| Crystal | Symmetry | Case | Theory | Distance from F to B (the nearest B among the neighbors of F and of its starting site) [Å] | Stretching force constant between F and B (the nearest B among the neighbors of F and of its starting site) [eV/Å²] | Distance from F to B (the 2nd nearest B among the neighbors of F and of its starting site) [Å] | Stretching force constant between F and B (the 2nd nearest B among the neighbors of F and of its starting site) [eV/Å²] | Distance from F to B (the 3rd to 4th nearest B among the neighbors of F and of its starting site) [Å] | Stretching force constant between F and B (the 3rd to 4th nearest B among the neighbors of F and of its starting site) [eV/Å²] |
|---|---|---|---|---|---|---|---|---|---|
| cubic BAs | F-43m | F on As's site, charge +1, 1 unpaired electron, F relaxed off the site | r²SCAN | 1.43 | 17.8 | 2.66 | 0.1 | 2.69 | 0.3 |